Simulation summary

At the r2SCAN level, tetragonal NbMnNi2 (I4/mmm, No. 139) (using the MoMnNi2 cell parameters) shows a B0 of 217 GPa.
At the HSE06 level, tetragonal TiNb2Cd (P42/mmc, No. 131) shows a B0 of 150 GPa.
At the PET-OMat-S (machine-learned potential) level, orthorhombic Mo3V (Cmcm, No. 63) shows a B0 of 235 GPa.
At the PBEsol level, rhombohedral Rb2CaSe2O8 (R-3m, No. 166) (using the Rb2PbSe2O8 cell parameters) shows a B0 of 31 GPa.
According to PET-OMat-S (machine-learned potential), hexagonal SrCd3Ga2 (P6/mmm, No. 191) (remark: doubtful: it relaxed to a cell whose proportions differ from the given one's by over 8%) has a B0 of 38 GPa.
At the SevenNet-0 (machine-learned potential) level, rhombohedral PdCo3Ni3 (R3m, No. 160) shows a B0 of 216 GPa.
At the PET-OMat-S (machine-learned potential) level, ScPdSn2 (P4/nmm) shows a B0 of 71 GPa.
At the MACE-MPA-0 (machine-learned potential) level, tetragonal Ba4Hf3O10 (I4/mmm, No. 139) shows a B0 of 135 GPa.
According to PBEsol, Ba2TlVO6 (R-3) (on the lattice of Ba2TlNbO6) has a B0 of 96 GPa.
According to r2SCAN, triclinic BaGa (P-1, No. 2) has a B0 of 25 GPa.
According to MACE-MPA-0 (machine-learned potential), tetragonal La4Al2O (I4/mmm, No. 139) (using the La4In2O cell parameters) has a B0 of 43 GPa.
At the r2SCAN level, rhombohedral InGa2Al3Sb6 (R3, No. 146) shows a B0 of 53 GPa.
At the PET-OMat-S (machine-learned potential) level, orthorhombic RhCo3 (Imm2, No. 44) shows a B0 of 138 GPa.
According to MACE-MPA-0 (machine-learned potential), orthorhombic RuCu2 (Cmcm, No. 63) has a B0 of 181 GPa.
At the PET-OMat-S (machine-learned potential) level, SrMg2Te3 (P-3m1) shows a B0 of 41 GPa.
According to PBEsol, tetragonal Co3Al4 (I4/mmm, No. 139) has a B0 of 151 GPa.
According to PET-OMat-S (machine-learned potential), tetragonal VZrS4 (I-4, No. 82) has a B0 of 8 GPa.
At the PET-OMat-S (machine-learned potential) level, NiGe2P3 (Cm) shows a B0 of 81 GPa.
According to PET-MAD-S 1.6 (machine-learned potential), CaAgBi2 (P4/nmm) has a B0 of 45 GPa.
At the PBEsol level, Hf3S (P6322) shows a B0 of 134 GPa.
At the PET-OMat-S (machine-learned potential) level, triclinic La4ZnNi3O10 (P-1, No. 2) shows a B0 of 121 GPa.
At the PET-OMat-S (machine-learned potential) level, hexagonal Zr3CN2 (P63/mmc, No. 194) shows a B0 of 225 GPa.
At the PET-OMAD-S (machine-learned potential) level, tetragonal Sc5In4Sn (P4/mmm, No. 123) shows a B0 of 69 GPa.
At the WC level, cubic RbNa2Bi (Fm-3m, No. 225) shows a B0 of 17 GPa.